Calculated properties

cubic ZnO (110) slab model (rock salt, Fm-3m, 5 cation layers, no substrate), clean surface | one-shot HSE06 on r2SCAN+rVV10 orbitals and geometries (remark: not checked against measurements; unsure, as the film's gap is nearly or fully closed in r2SCAN+rVV10) | surface energy (mean of both faces): 1.68 J/m² | energy relative to the bulk wurtzite (P63mc) phase: 795.4 meV per cation
molybdenum phosphide [P-6m2], freestanding (10-10) thin film (t = 1.12 nm), 8 atomic planes, asymmetric terminations, P-terminated upper surface with an ordered array of 9.7 N adatoms per nm², 300 K, current parallel to [1-210] | RPBE on rescaled r2SCAN geometries (remark: not checked against measurements) | ballistic conductance per width: 8.16 G₀/nm | ballistic conductance per cross-sectional area: 0.561 ×10¹⁵ S/m² | ratio to the bulk's ballistic conductance per area: 0.928 | ratio to the bulk's conductivity (at the same constant relaxation time): 0.724 | ratio to the clean film's ballistic conductance (along the same crystal direction): 1.00
gas-phase ion-pair formation e⁻ + RuCpEt(CO)2 → RuCpEt(CO)⁻ (rearranged) + CO⁺ + e⁻ | B2GP-PLYP-D3(BJ)//ωB97X-D3(BJ) (remark: not checked against measurements) | thermochemical threshold energy at 0 K: 15.02 eV
bixbyite indium oxide, (Sn_In + V_In) complex, charge -1, spin 1/2, on the In site with 6 O at a mean 2.18 Å and the In site with 6 O at a mean 2.19 Å, about C1 symmetry, nucleus: In with 6 O at 2.16 to 2.20 Å, 2.2 Å from the atom with the most spin | PBEsol on HSE06 geometries (remark: this charge is never the stable one) | quadrupole coupling eQVzz/h of ¹¹⁵In: 164 MHz | net spin on the atom (in its Voronoi cell): -0.004 electrons
α-quartz silica, (P_Si + O_i) complex, charge 0, spin 1/2, about C2 symmetry, nucleus: Si with 4 O at 1.61 to 1.62 Å, 3.26 Å from the atom with the most spin, mean of 2 alike | PBEsol on HSE06 geometries | net spin on the atom (in its Voronoi cell): 0.000 electrons
the 180° domain wall on (100) in polar orthorhombic (Pca21) HfO2, with the tetragonal pattern reversed and the polar layers in register | PBEsol (remark: not checked against measurements) | wall energy: 262.4 mJ/m² | barrier for the whole wall to move one step (with oxygen crossing the cation plane): 32.7 mJ/m² | change in polarization across the wall (with oxygen crossing the cation plane): 135.6 μC/cm²
bromine–technetium neutral-atom pair in isolation, for the lowest-energy unrestricted determinant found | scalar-relativistic r2SCAN | net number of unpaired spins (2.2 Å apart): 4
InGaZnO4 with an amorphous structure, O atom (bonded to 1 In and 2 Ga; 2.88 Å from the defect) at an O vacancy (charge +2; the missing O was bonded to 3 In and 1 Ga; nearest metals Ga at 2.2 Å, In at 2.2 Å, In at 2.3 Å, In at 2.6 Å and Ga at 3.4 Å) | r2SCAN (remark: not checked against measurements; a learned potential made the glass; without the cell's charged background, about 0.2 eV higher per unit of positive charge; with the core hole its sign may differ) | initial-state O 1s binding-energy shift (relative to its element's mean in the defect-free film): 0.73 eV | initial-state O 1s binding-energy shift (relative to the same atom without the defect): 0.43 eV
CH3NH2(ads) on Ir(111) | optB88-vdW//rev-vdW-DF2 (remark: the same calculation in rev-vdW-DF2 missed its lab check on binding energies) | harmonic free energy of adsorption at 10 Pa (200 °C): -0.22 eV | harmonic free energy of adsorption at 10 Pa (300 °C): 0.03 eV | harmonic free energy of adsorption at 10 Pa (400 °C): 0.28 eV
bare α-Al2O3 (0001) substrate, surface Al atom (bonded to 3 O, and to Cl of the adsorbate; 0.5 Å above the adsorbate-free surface's top heavy atom) beside reacted Si2Cl6 (split into Cl5Si2 (on Al and O) and Cl (on Al)), at a coverage of 0.73/nm² | r2SCAN ΔSCF on r2SCAN+rVV10 geometries (remark: its lab check passed, but had no case like this; other products may be lower) | core-level Al 2p3/2 binding-energy shift (relative to the substrate's own line): 0.12 eV | initial-state part of the Al 2p3/2 shift (relative to the substrate's own line): -0.06 eV | final-state (screening) part of the Al 2p3/2 shift (relative to the substrate's own line): 0.18 eV
[Co(C6H5O7)(OH)(H2O)2]²⁻ dissolved in water, distorted octahedral, quartet, ligand bound by 1 alcohol OH and 2 carboxyl O, protonated at coordinated alcohol O; ligand, in any protonation state: citrate | B3LYP-D4/C-PCM with no outer waters | highest harmonic wavenumber: 3831 cm-1
C2H6 surface species on tetragonal MoSi2(110) with Mo and Si in the outermost layer | r2SCAN+rVV10//rev-vdW-DF2 (remark: the same calculation in rev-vdW-DF2 missed its lab check) | adsorption energy (negative if bound): -0.41 eV | formation energy (against CH4(g) and H2(g)): 0.40 eV
gas-phase ion-pair dissociation e⁻ + CoCl2(OH) → CoCl(OH)⁺ + Cl⁻ + e⁻ | B2GP-PLYP-D3(BJ)//ωB97X-D3(BJ) (remark: not checked against measurements) | thermochemical threshold energy at 0 K: 8.34 eV
O/rutile-GeO2(110) (clean surface), surface coverage 0.93 /nm² | rev-vdW-DF2//r2SCAN+rVV10 (remark: not checked against measurements; depends on the slab's thickness) | adsorption energy (negative if bound): -2.14 eV | adsorption energy (against half a free O2 molecule): 0.94 eV
Cl solute at the Cu Σ5(310)[001] STGB (fcc), Cu-site substitution, solute areal density 1.24 nm⁻² | r2SCAN | shortest Cl-Cu distance: 2.24 Å | Bader charge of the Cl solute: -0.62 e | expansion normal to the boundary, relative to the clean one: 0.11 Å
V_O containing one H in amorphous In_3Ga_1Zn_1O_x, site-averaged | HSE06 (relaxed in HSE06) (remark: a learned potential made the glass; not checked against measurements; leaves out levels buried in the valence band, so may be too shallow; some of its traps are shallow in r2SCAN, and may ionise in a larger cell) | filled Kohn-Sham defect level relative to the conduction band minimum (charge -1): -0.76 eV
gallium nitride, Sb_N defect, charge +1, spin 1/2, about C1 symmetry, nucleus: Ga with 3 N at 1.93 Å and 1 Sb at 2.40 Å, 2.4 Å from the atom with the most spin | PBEsol on HSE06 geometries | quadrupole coupling eQVzz/h of ⁶⁹Ga: 17.2 MHz | net spin on the atom (in its Voronoi cell): 0.002 electrons
aluminum–tungsten neutral-atom pair in isolation, lowest electronic state found, positive when W carries the partial positive charge | scalar-relativistic r2SCAN | dipole moment (0.6 Å apart): 3.63 D | dipole moment (0.7 Å apart): 3.75 D | dipole moment (0.8 Å apart): 2.67 D | dipole moment (0.9 Å apart): 1.58 D | dipole moment (1 Å apart): 1.12 D | dipole moment (1.1 Å apart): 2.16 D
SiI4 adsorbate on Si(111) with a complete Si–H termination layer, molecular adsorption, coverage 0.87 nm⁻² | r2SCAN+rVV10 | shortest nonbonded distance from adsorbate I to surface H: 3.30 Å | largest change in I-Si bond length on adsorption: 0.003 Å
single Rh atom on freestanding graphene with a double vacancy | rev-vdW-DF2 on r2SCAN+rVV10 geometries (remark: the same calculation in r2SCAN+rVV10 missed its lab check) | binding energy (at its deepest site, against the free atom, positive if bound): 6.79 eV | energy relative to the free atom (at the transition state for passing through): -6.08 eV | energy relative to an adatom on the pristine sheet (at its deepest site): -5.02 eV | energy relative to an adatom on the pristine sheet (at the transition state for passing through): -4.31 eV
acetic acid adsorbed on fluorinated monoclinic ZrO2(-111), with 18.0 F per nm², molecular adsorption, coverage 0.75 nm⁻² | r2SCAN+rVV10 (remark: not checked against measurements; the surface is metastable, as it has a lower form; a bond of the surface opens) | adsorption energy (negative if bound): -1.44 eV
gas-phase reaction TiCl3 → TiCl2 + Cl | PBE0-D3(BJ) | Ti-Cl distance to the leaving ligand in the reactant: 2.190 Å | total Wiberg-Mayer bond order to the leaving ligand: 0.99 | relaxed force constant of the bond that breaks: 248 N/m | Bader charge on the leaving ligand in the reactant: -0.60 e | electronic dissociation energy to unrelaxed fragments: 455 kJ/mol
solid Al(C9H15N2)(Me)2 (C9H15N2 has SMILES CC(C)(C)NCc1ccc[n-]1), molecular crystal in the P21/c structure, primitive cell of 4 formula units | r2SCAN-D4//rev-vdW-DF2 (remark: the same calculation in rev-vdW-DF2 missed its lab check on differences between like compounds) | static sublimation energy (no vibrations): 110.9 kJ/mol | sublimation enthalpy at 298 K (estimated as the static energy minus 2RT): 106.0 kJ/mol | D4 dispersion part of the static sublimation energy: 56.3 kJ/mol
HZO [Pc], (Al_Zr + V_O) complex, polar orthorhombic phase, Hf and Zr in alternate (001) planes, charge +2, spin 1/2, on the O site with 2 Hf and 2 Zr at a mean 2.19 Å, about C1 symmetry, nucleus: O with 1 Al at 1.95 Å, 1 Hf at 2.34 Å and 1 Zr at 2.51 Å, with the most spin | DD-PBE0 on HSE06 geometries | isotropic ¹⁷O hyperfine coupling a: -44.4 MHz | axial ¹⁷O hyperfine coupling b (A∥ = a + 2b): -116 MHz | quadrupole coupling eQVzz/h of ¹⁷O: -12.5 MHz | net spin on the atom (in its Voronoi cell): 0.765 electrons
amorphous Si3N4 with 4.3×10¹⁴ cm⁻² NH2 and 4.3×10¹⁴ cm⁻² NH, reaction N-[C3H7Cl2Si]* + MoCl5 → N-MoCl4* + [C3H7Cl2Si]Cl at a full inhibitor layer of trichloro(propyl)silane (bound by Si(nPr)Cl3 + H* → SiC3H7Cl2* + HCl; 2.6 per nm²), 10 Pa gas pressure, 1.16 nm² cell | transition-state theory on r2SCAN+rVV10 (remark: not checked against measurements; from a constrained structure, not a true saddle; its edge-sharing tetrahedra may be unusually reactive; one patch of a glass that a learned potential made; the final products' energy is unknown; the slab has a lower form; with estimated vibrations) | log10 of the net rate per site in s⁻¹, ignoring competing reactions (250 °C): -31.6 | log10 of the net rate per site in s⁻¹, ignoring competing reactions (400 °C): -25.0 | log10 of the net rate per site in s⁻¹, ignoring competing reactions (550 °C): -20.8
substitutional S on the Se site in freestanding 1T-HfSe2 monolayer | HSE06 (remark: such sites, shapes and spins missed their lab check) | net spin moment (charge 0): 0.0 μB | distance from the S atom to its nearest neighbour, Hf (charge 0): 2.55 Å | Bader charge of the S atom (charge 0): -1.17 e
amorphous In-Ga-O with In:Ga = 1:1, In atom (bonded to 6 O; 3.35 Å from the defect) at interstitial H (charge -1; as H on metal; nearest metals In at 1.8 Å, Ga at 2.1 Å, In at 2.3 Å, Ga at 3.3 Å and In at 3.4 Å) | r2SCAN (remark: not checked against measurements; a learned potential made the glass; usually not the lowest form at this charge; without the cell's charged background, about 0.2 eV higher per unit of positive charge; with the core hole its sign may differ) | initial-state In 1s binding-energy shift (relative to its element's mean in the defect-free film): -0.45 eV | initial-state In 1s binding-energy shift (relative to the same atom without the defect): -0.02 eV
Ta at the coincidence interface of Ru(0001) with Ta-terminated WC-type TaN(0001), Γ = 1/1.01 atoms/nm², 16:13 interface supercell, twisted by 13.9°, TaN lattice strained 2.2% and 2.2% | r2SCAN (remark: this method missed its lab check; an idealized interface, with no sites tried inside the TaN; the host has moments that may be an artifact; the conductor would break within itself first) | Rice-Wang change in the work of separation per solute atom (negative if embrittling) (solute on the TaN fracture surface): 1.92 eV | change in the work of separation per area (solute on the TaN fracture surface): 0.30 J/m²
amorphous In-Ga-Zn oxide (In:Ga:Zn = 5:1:3), Ga atom (with a share of the trapped electrons; neighbours O at 1.87, 1.88 and 1.95 Å; nearest metal Zn at 2.72 Å; 1.56 Å from the defect) at an O vacancy (charge 0; the missing O was bonded to 1 Ga and 2 Zn; nearest metals Ga at 1.6 Å, Zn at 1.7 Å, Zn at 1.8 Å, In at 3.0 Å and Ga at 3.4 Å) | LAK ΔSCF on r2SCAN geometries (remark: not checked against measurements; a learned potential made the glass) | core-level Ga 2p binding-energy shift (relative to its element's mean in the defect-free film): 0.02 eV
reaction Al(SH)3(g) + e⁻ → Al(SH)2⁻(g) + SH(g) | r2SCAN-D4//ωB97X-D3(BJ) (remark: not checked against measurements) | thermochemical threshold energy at 0 K: 2.03 eV
LaPdTl [P-62m], r2SCAN-optimized geometry | r2SCAN + Boltzmann transport with a constant mean free path (remark: not checked against measurements) | transverse orbital magnetoresistance Δρ/ρ (averaged over three axes, with field times mean free path at 100 T nm): 2.3 % | transverse orbital magnetoresistance Δρ/ρ (averaged over three axes, with field times mean free path at 1000 T nm): 55 % | longitudinal orbital magnetoresistance Δρ/ρ (averaged over three axes, with field times mean free path at 100 T nm): 1.1 % | longitudinal orbital magnetoresistance Δρ/ρ (averaged over three axes, with field times mean free path at 1000 T nm): 20 %
gaseous W(C6H6)⁺, cation of: (benzene)tungsten | ωB97M-V//ωB97X-D3(BJ) | ground-state spin multiplicity: 2